First-principles data

breakdown of Ru(PF3)5* into Ru(PF3)4* and PF3* on an Ru(0001) surface carrying a preadsorbed N layer of 3.8 atoms per nm², supercell area of 1.59 nm² | optB88-vdW//rev-vdW-DF2 (remark: the same calculation in rev-vdW-DF2 missed its lab check on clean surfaces' barriers; the barrier may be too high, as the path starts above the reactants' lowest state; the clean surface's cell may differ in width; the clean surface's value is doubtful; further bonds break past the saddle) | energy of the transition state less that on the clean surface, both relative to the gas: 0.52 eV
the reaction MoO(C6H6)* → Mo(C6H6)* + O* on Mo(110) precovered with 10.7 O per nm², 1.12 nm² cell | optB88-vdW//rev-vdW-DF2 (remark: the same calculation in rev-vdW-DF2 missed its lab check on clean surfaces' barriers; the layer has a lower arrangement that the search missed; the barrier may be far too high, as the path may not begin at the reactant's lowest pose; the layer rearranges into a higher form than its reference, and a lower one may exist; only an estimate, as no saddle converged; it binds differently on the clean surface) | energy of the transition state less that on the clean surface, both relative to the gas: 1.75 eV